DFT results

crystal & space group & case & method & remark & formation energy [eV/atom] & measured \\
\hline
orthorhombic MnNiN & P2$_1$2$_1$2 & 2/2 superlattice & r2SCAN & doubtful: it includes the strain energy of another functional's geometry & -0.1 & - \\
cubic CaSiO3 perovskite & Pm-3m & - & MACE-MPA-0 (machine-learned potential) & - & -2.9 & CaSiO3 (phase not stated): formation enthalpy -378.6 kcal/mol (298 K) \\
Ga4TeSeS2 & P3m1 & 1 + 1 superlattice & rev-vdW-DF2 & - & -0.5 & - \\
monoclinic RhSnS & P2$_1$/c & - & PBEsol & - & -0.6 & - \\
tetragonal Zr$_2$Ti$_2$Mn$_3$Rh & P4mm & 2/2 superlattice & PBEsol & - & -0.3 & - \\
Sr2FeCuO4 & Amm2 & 1 + 1 superlattice & SCAN+rVV10 & doubtful: it includes the strain energy of another functional's geometry & -2.2 & - \\
tetragonal Ba$_4$GeP & P4/mmm & - & PET-OMat-S (machine-learned potential) & - & -0.6 & - \\
orthorhombic ordered CsCuS$_{0.5}$Se$_{0.5}$ & Amm2 & - & PET-MAD-S 1.6 (machine-learned potential) & - & -0.9 & - \\
orthorhombic Au$_3$InBiSb & Cmmm & 1/1 superlattice & SG4 & doubtful: it includes the strain energy of another functional's geometry & 0.0 & - \\
Ir2SiGeP2 & Pm & 2 + 2 superlattice & WC & - & -0.6 & - \\
tetragonal ordered Ta$_{0.5}$Nb$_{0.5}$MnNi$_2$ & P4/nmm & 2/2 superlattice & PET-OMat-S (machine-learned potential) & - & -0.2 & - \\
monoclinic ordered Na$_2$Si$_{0.5}$Ge$_{0.5}$O$_3$ & Cm & 1/1 superlattice & HSE06 & - & -2.2 & - \\